DFT results

| Formula | Space group | Case | Functional | Remark | ΔE_f [eV/atom] | expt. |
|---|---|---|---|---|---|---|
| MoSn3S7Te | P3m1 | - | r2SCAN+rVV10 | - | -0.46 | - |
| Hf2ZnC | Cmcm | - | r²SCAN | - | -0.74 | - |
| rock-salt silicon carbide | Fm-3m | - | PET-OMAD-S (machine-learned potential) | - | 0.39 | SiC (phase not stated): formation enthalpy = -65.3 kJ/mol, or -0.338 eV/atom (298 K) |
| TiCuB | R-3m | - | LDA | doubtful: it includes the strain energy of another functional's geometry | -0.44 | - |
| Sc2Ge3S3Te3 | R3m | - | MACE-MPA-0 (machine-learned potential) | doubtful: it includes the strain energy of another functional's geometry | -0.68 | - |
| CrCu5 | Cmmm | - | PBEsol | - | 0.18 | - |
| Zr4PbC2Se | P-6m2 | - | r²SCAN | - | -1.13 | - |
| KBiSSe | R3m | R3m site ordering, fraction of unlike pairs = 50% | PBEsol | - | -0.81 | - |
| Mg2Sc2Pt3 | R-3m | - | SCAN+rVV10 | - | -1.20 | - |
| Pt5Si3 | Pbam | - | LDA | doubtful: it includes the strain energy of another functional's geometry | -0.55 | - |
| Ga4BAs2Sb3 | Imm2 | - | SevenNet-0+D3(BJ) (machine-learned potential) | - | -0.02 | - |
| SrCuZnAs2 | I-4m2 | - | MS-B86bl | doubtful: it includes the strain energy of another functional's geometry | -0.54 | - |